Simulation summary

At the HSE06-D3(BJ)//r²SCAN+rVV10 level, bis(ethylcyclopentadienyl)ruthenium adsorbed on a full inhibitor layer of phenol (bound by phenol + OH* → C6H5O* + H2O; 4.1 per nm²) on non-crystalline SiO₂ with 4.1 surface OH groups per square nanometer (1.45 nm² periodic slab model) (remark: not checked against measurements; one patch of a glass that a learned potential made; the slab has a lower form) shows a non-dissociative adsorption energy (negative if bound) of -0.94 eV.